Computed values

crystal; symmetry; case; theory; remark; result
zinc-blende ZnS; F-43m; B migration by the interstitial mechanism, path: the lowest for long-range travel, charge -1; DFT (PBEsol); "a rival form or path lies close; not checked against measurements"; "lowest principal value of the saddle's elastic dipole less the ground state's orientation average (positive if it expands the crystal) -6.6 eV; middle principal value of the saddle's elastic dipole less the ground state's orientation average (positive if it expands the crystal) -1.3 eV; highest principal value of the saddle's elastic dipole less the ground state's orientation average (positive if it expands the crystal) 6.9 eV"
cubic C; #227; substitutional Mn, charge 0, spin 1/2, about D2d symmetry, nucleus: C with 4 C at 1.54 Å, 3.57 Å from the atom with the most spin, mean of 2 alike; r²SCAN on HSE06 geometries; -; net spin on the atom (in its Voronoi cell) 0.000 electrons
α-cristobalite SiO2(101) with 4.9 single silanols per nm²; -; "reaction Ge-O-H* + ZrCl4 → Ge-O-ZrCl3* + HCl (next cycle's ligand exchange; following O-H* + GeCl4 → O-GeCl3* + HCl and then O-GeCl3* + H2O → O-GeCl2(OH)* + HCl and then O-GeCl2(OH)* + H2O → O-GeCl(OH)2* + HCl and then O-GeCl(OH)2* + H2O → O-Ge(OH)3* + HCl; the grafted Ge is bonded to one O of the surface), 1.63 nm² cell"; transition-state theory on r²SCAN+rVV10; "this method missed its lab check on barriers; a lower path may exist; the products lie above the transition state"; "log10 of the rate constant of crossing the barrier in s⁻¹ (from the adsorbed state, 100 °C) 0.7; log10 of the rate constant of crossing the barrier in s⁻¹ (from the adsorbed state, 200 °C) 3.2; log10 of the rate constant of crossing the barrier in s⁻¹ (from the adsorbed state, 300 °C) 4.9; log10 of the rate constant of crossing the barrier in s⁻¹ (from the adsorbed state, 400 °C) 6.0"
amorphous Ga-Zn oxide (Ga:Zn = 1:2); -; Ga atom (bonded to 4 O at 1.86 to 1.92 Å), defect-free, quenched sample 5; HSE06 on r²SCAN geometries; "such values missed their lab check; a learned potential made the glass"; quadrupole coupling C_Q of ⁷¹Ga 23.4 MHz